First-principles data

At the HISS level, the Hf4GeC2Bi(11-20) surface in P-6m2, #187 (5.0 Å thick film) shows a calculated energy gap of 0.00 eV.

According to MACE-MPA-0 (machine-learned potential), Ge2BiSb3Te8 in Pm, #6 (remark: doubtful: it includes the strain energy of another functional's geometry) has a ΔE_f of -0.16 eV atom⁻¹.

According to RS-DDH, Ba4SrCaO6 in C2/m, #12 has a calculated energy gap of 4.15 eV.

At the r2SCAN level, Si_Zn in tetragonal ZnV2O4 (sublattice concentration 1/4) (remark: not the ground state; doubtful) shows a DOS within ~0.4 eV of E_F of 0.336 states/eV per atom, a spin polarization near the Fermi level of 45.82 %, a net spin magnetic moment per cell of 12.04 μB and a maximum spin magnetic moment on a single atom of 2.000 μB.

According to r2SCAN+rVV10, neutral v_W in WTiMo2Te8 in P-6m2, #187 (48 atoms/cell) has a DOS within ~0.4 eV of E_F of 0.350 states/eV per atom.

At the PBEsol+SOC level, neutral v_Sb in USbTe in P4/nmm, #129 (24 atoms/cell) (remark: doubtful) shows a net spin magnetic moment per cell of 16.79 μB.

According to PBEsol, In_Zr in polar orthorhombic zirconia (sublattice concentration 1/8) has a net spin magnetic moment per cell of 0.999 μB and a maximum spin magnetic moment on a single atom of 0.135 μB.

At the PBEsol level, neutral v_Mg in MgTiPdIn in P4mm, #99 (32-atom cell, μ_i = μ_i(pure element)) shows a defect formation energy of 1.35 eV.

At the HSE06 level, neutral v_In in ordered In0.5Ga1.5NAs in P3m1, #156 (32 atoms/cell) (remark: doubtful) shows a net spin magnetic moment per cell of 0.000 μB and a maximum spin magnetic moment on a single atom of 0.000 μB.

According to PBEsol, Se_Cu (site 1 of 2) in kesterite-type CZTS (sublattice concentration 1/8) (remark: doubtful) has a net spin magnetic moment per cell of 0.434 μB and a maximum spin magnetic moment on a single atom of 0.116 μB.

According to PBEsol, neutral v_C (site 3 of 3) in Ta5Ti3C8 in C222, #21 (32-atom cell, μ_i = μ_i(pure element)) has a defect formation energy of 0.67 eV.

At the PBEsol level, a neutral In-on-Ba antisite in Ba2AuIn4Ge3 in P-4m2 (30-atom cell) (remark: doubtful: it relaxed to a cell whose proportions differ from the given one's by over 8%) shows a DOS within ~0.4 eV of E_F of 0.382 states/eV per atom.

According to PBEsol, Sb_P (site 1 of 4) in Ga5AlP4As2 in Pm, #6 (sublattice concentration 1/8) has a substitutional energy of 0.97 eV.

According to r2SCAN, NbMnAs in P-62m, #189 (remark: not the ground state) has a DOS within ~0.4 eV of E_F of 0.732 states/eV per atom, a spin polarization near the Fermi level of -10.90 % and a maximum spin magnetic moment on a single atom of 3.479 μB.

At the r2SCAN+D3(BJ)+SOC level, the SrMg2Zn2In2(11-20) surface in R-3m, #166 (11.5 Å thick film) shows a workfunction of 3.75 eV.

At the r2SCAN level, Y3Al2N5 in Immm, #71 shows a calculated energy gap of 1.02 eV.

At the SG4 level, W2MoS4Te2 in Cm, #8 shows an effective mass of electrons of 0.62 m_0.

At the r2SCAN level, MoSi in P4/nmm shows a unit-cell parameter a of 3.183 angstrom and a lattice constant c of 5.499 angstrom.

At the PBEsol level, In_Mo in ordered W0.5Mo0.5O2 in C2/m, #12 (sublattice concentration 1/6) shows a substitutional energy of 2.37 eV.

At the HSE06 level, Ag6Al in C2/m, #12 shows a calculated energy gap of 0.00 eV.

According to mBEEF, Sb_Mo in TiMoAlN in P63mc, #186 (sublattice concentration 1/8) (remark: doubtful: it includes the strain energy of another functional's geometry) has a substitutional energy of 3.53 eV.

According to revTPSS, a sheet of Al2TeSe (remark: doubtful: it includes the strain energy of another functional's geometry) has a mixing energy relative to isostructural AlTe and AlSe sheets of 12.49 meV per atom.

At the HISS level, a (100) slab of lithium hexafluoroplatinate(IV) in P42/mnm, #136 (9.3 Å thick film) shows a VBM depth below vacuum of 9.78 eV.

According to r2SCAN, Hf_Ca in Ca2Pt7GaSi3 in I-4m2, #119 (sublattice concentration 1/4) has a substitutional energy of 0.75 eV.